According to RPBE on rescaled r²SCAN geometries, an isolated 3.07 nm thick (111) slab of Al3Sc (Pm-3m) (13 atomic layers, with 3.5 N atoms/nm² adsorbed in an ordered layer on the top face) (remark: this method missed its lab check on elements' work functions) has an electron work function W, mean of the top and bottom sides of 4.37 eV.
At the r²SCAN+rVV10 level, pseudomorphic Pt on bare ZrN(100) (3 monolayers) shows an electronic work function (EWF) of 5.10 eV, a shortest adlayer–N(substrate) interatomic distance, first adlayer of 2.06 angstrom, a Bader charge per atom in the first layer of -0.32 e, a size of the outermost atomic layer's Hirshfeld spin moment, per atom of 0.00 Bohr magnetons and an ε_d − E_F (top layer) of -2.52 eV.
According to rev-vdW-DF2, C6H6* on Ru(0001) (1.59 nm² cell) has a work function of the adsorbate-covered surface at 0.6 per nm² of 4.62 eV, a mean net charge per adsorbate from Bader analysis, coverage 0.6 per nm² of -0.31 e, a work function of the adsorbate-covered surface at 1.3 per nm² of 4.13 eV, a mean net charge per adsorbate from Bader analysis, coverage 1.3 per nm² of -0.40 e, a work function of the adsorbate-covered surface at 1.9 per nm² of 3.77 eV and a mean net charge per adsorbate from Bader analysis, coverage 1.9 per nm² of -0.46 e.
At the rev-vdW-DF2 level, SiCl adlayer/TiSi(210) (Si-terminated, b < c < a) (0.97 nm² cell) shows a work function of the adsorbate-covered surface at 1.0 per nm² of 4.72 eV, a mean net charge per adsorbate from Bader analysis, coverage 1.0 per nm² of -0.45 e, a work function of the adsorbate-covered surface at 2.1 per nm² of 4.77 eV, a mean net charge per adsorbate from Bader analysis, coverage 2.1 per nm² of -0.37 e, a work function of the adsorbate-covered surface at 4.1 per nm² of 5.02 eV and a mean net charge per adsorbate from Bader analysis, coverage 4.1 per nm² of -0.35 e.
According to r²SCAN+rVV10, single Mn atom on unsupported graphene with one V_C point defect (where it lands, in a periodic sheet of 71 atoms) has a work function on the side with the atom of 3.88 eV.
According to PBEsol on rescaled r²SCAN geometries, an isolated 1.75 nm thick (100) slab of W (Im-3m) (11 atomic layers) (remark: this method missed its lab check on elements' work functions) has a workfunction ϕ of 4.19 eV.
According to rev-vdW-DF2, the C6H6 adsorbate layer on the mixed Si–Ti termination of C54 TiSi2(131) (axis convention a < b < c) (1.11 nm² cell) has a work function of the adsorbate-covered surface at 0.9 per nm² of 3.85 eV, a mean net charge per adsorbate from Bader analysis, coverage 0.9 per nm² of -0.35 e, a work function of the adsorbate-covered surface at 1.8 per nm² of 3.58 eV, a mean net charge per adsorbate from Bader analysis, coverage 1.8 per nm² of -0.24 e, a work function of the adsorbate-covered surface at 2.7 per nm² of 3.15 eV and a mean net charge per adsorbate from Bader analysis, coverage 2.7 per nm² of -0.18 e.
At the RPBE//r²SCAN+rVV10 level, initially clean Mo(100) after adsorption of 15.2 Cl atoms per nm² (0.79 nm² cell) (remark: a rebuilt layer, which a real surface needn't reach; r2SCAN+rVV10 missed its lab check on level shifts; r2SCAN+rVV10's magnetism here may be an artefact) shows an electronic work function of 5.44 eV and a work function change relative to the unmodified surface of 1.53 eV.
According to RPBE//r²SCAN+rVV10, initially clean Ir(111) after adsorption of 15.7 S atoms per nm² (0.76 nm² cell) (remark: a rebuilt layer, which a real surface needn't reach; r2SCAN+rVV10 missed its lab check on level shifts) has an electronic work function of 5.25 eV and a work function change relative to the unmodified surface of -0.11 eV.
At the r²SCAN+rVV10 level, pseudomorphic Os on Pt(100) (1 monolayer) shows an electronic work function (EWF) of 5.71 eV, a shortest adlayer–Pt(substrate) interatomic distance, first adlayer of 2.64 angstrom, a Bader charge per atom in the first layer of 0.17 e, a size of the outermost atomic layer's Hirshfeld spin moment, per atom of 0.57 Bohr magnetons and an ε_d − E_F (top layer) of -1.55 eV.
According to rev-vdW-DF2, SiH-covered Co/Si-terminated CoSi(100) (1.17 nm² cell) has a work function of the adsorbate-covered surface at 7.7 per nm² of 4.54 eV, a mean net charge per adsorbate from Bader analysis, coverage 7.7 per nm² of 0.19 e, a work function of the adsorbate-covered surface at 10.2 per nm² of 4.57 eV, a mean net charge per adsorbate from Bader analysis, coverage 10.2 per nm² of 0.15 e, a work function of the adsorbate-covered surface at 12.8 per nm² of 4.60 eV and a mean net charge per adsorbate from Bader analysis, coverage 12.8 per nm² of 0.11 e.
At the r²SCAN+rVV10 level, a pseudomorphic Pd overlayer on TiN(111) with a complete O layer occupying the next N lattice sites (1 monolayer) (remark: an idealized termination) shows an electronic work function (EWF) of 4.87 eV, a shortest adlayer–O(substrate) interatomic distance, first adlayer of 2.12 angstrom, a Bader charge per atom in the first layer of 0.15 e, a size of the outermost atomic layer's Hirshfeld spin moment, per atom of 0.58 Bohr magnetons and an ε_d − E_F (top layer) of -1.66 eV.
According to rev-vdW-DF2, F adlayer on PtSi(011) with Si termination, indexed with b < a < c (1.58 nm² cell) has a work function of the adsorbate-covered surface at 0.6 per nm² of 5.19 eV, a mean net charge per adsorbate from Bader analysis, coverage 0.6 per nm² of -0.85 e, a work function of the adsorbate-covered surface at 2.5 per nm² of 5.60 eV, a mean net charge per adsorbate from Bader analysis, coverage 2.5 per nm² of -0.85 e, a work function of the adsorbate-covered surface at 5.1 per nm² of 6.17 eV and a mean net charge per adsorbate from Bader analysis, coverage 5.1 per nm² of -0.84 e.
At the rev-vdW-DF2 level, an adlayer of Me-amd on Si-terminated CoSi2(111) (1.49 nm² cell, Me-amd: N,N'-dimethylacetamidinate) shows a work function of the adsorbate-covered surface at 0.7 per nm² of 4.08 eV, a mean net charge per adsorbate from Bader analysis, coverage 0.7 per nm² of -0.64 e, a work function of the adsorbate-covered surface at 1.3 per nm² of 3.23 eV, a mean net charge per adsorbate from Bader analysis, coverage 1.3 per nm² of -0.75 e, a work function of the adsorbate-covered surface at 2.0 per nm² of 2.73 eV and a mean net charge per adsorbate from Bader analysis, coverage 2.0 per nm² of -0.77 e.
According to rev-vdW-DF2, an adlayer of NO on Si-terminated tetragonal MoSi2(112) (1.24 nm² cell) (remark: the surface itself rearranges; at best metastable in rev-vdW-DF2; a forced packing, past saturation) has a work function of the adsorbate-covered surface at 10.5 per nm² of 6.09 eV and a mean net charge per adsorbate from Bader analysis, coverage 10.5 per nm² of -2.19 e.
At the rev-vdW-DF2 level, an adlayer of CN on Si-terminated NbSi2(10-12) (1.53 nm² cell) (remark: lies above a mixture of thinner and denser layers in rev-vdW-DF2) shows a work function of the adsorbate-covered surface at 7.8 per nm² of 6.07 eV and a mean net charge per adsorbate from Bader analysis, coverage 7.8 per nm² of -1.48 e.